{"compound": "monoclinic CoPSe", "space_group": "P21/c", "system": "at 12 GPa", "method": "DFT (PBEsol)", "mean atomic volume [Å³/atom]": 13.5}
{"compound": "hexagonal UCuGa intermetallic", "space_group": "P-62m", "method": "DFT (r2SCAN)", "computed electronic band gap [eV]": 0.00}
{"compound": "tetragonal cesium manganese fluoride Cs2MnF5", "space_group": "P4/mmm", "system": "+1.5% biaxial strain in the (001) plane, other dimensions held", "method": "B1WC", "remark": "not the ground state", "largest on-site spin moment [Bohr magnetons]": 3.726}
{"compound": "1T-PtSe2", "method": "BLYP", "density of states N(E) averaged over approximately E_F ± 0.2 eV [states/eV per atom]": 0.264, "average Fermi velocity [10⁵ m/s]": 4.451}
{"compound": "C4H8I4Sn", "space_group": "P-421c", "system": "+1.5% biaxial strain in the (110) plane", "method": "MACE-MPA-0+D3(BJ) (machine-learned potential)", "remark": "doubtful: it relaxed to a cell whose proportions differ from the given one's by over 8%", "strain-induced change in total energy [meV/atom]": 0.465, "average of the two in-plane principal stresses (tension taken as positive) [GPa]": 0.257}
{"compound": "rhombohedral potassium silver chloride KAgCl3", "space_group": "R-3c", "system": "started as R-3c", "method": "SCAN+rVV10", "density of states N(E) averaged over approximately E_F ± 0.2 eV [states/eV per atom]": 0.259}
{"compound": "monoclinic ordered Hf0.25Zr0.75N", "space_group": "C2/m", "system": "-0.75% uniaxial strain along [100]", "method": "DFT (r2SCAN)", "computed electronic band gap [eV]": 0.00}
{"compound": "tetragonal ZrTiFe2Ir2Si2", "space_group": "P-4m2", "method": "HLE17", "computed electronic band gap [eV]": 0.00}
{"compound": "Al6MoO12", "space_group": "R-3", "method": "PBEsol0", "B_0 [GPa]": 251}
{"compound": "TaTi2Mo13", "space_group": "P4/mmm", "method": "r2SCAN+SOC", "remark": "doubtful", "density of states N(E) averaged over approximately E_F ± 0.4 eV [states/eV per atom]": 0.560}
{"compound": "orthorhombic magnesium tin arsenide MgSn2As2", "space_group": "Cmc21", "system": "+2% uniaxial strain along [100], other dimensions held", "method": "DFT (PBEsol)", "remark": "doubtful", "strain-induced change in total energy [meV/atom]": 2.448}
{"compound": "Sr3PtIn3Sn2", "space_group": "P-62m", "system": "+1% uniaxial strain along [0001]", "method": "DFT (PBEsol)", "density of states N(E) averaged over approximately E_F ± 0.2 eV [states/eV per atom]": 0.378, "strain-induced change in total energy [meV/atom]": 0.626, "tension-positive uniaxial stress [GPa]": 0.745}